formula	space group	system	method	result
niobium hemicarbide	P-3m1	As-for-Nb substitution (As_{Nb}), 1 in 18	optB86b-vdW	mean density of states in a window of roughly ±0.4 eV centred on E_F 0.433 states/eV per atom
Ba6PN2	C2/m	(010) surface, 4.1 Å film	HSE06 hybrid DFT	calculated bandgap 0.00 eV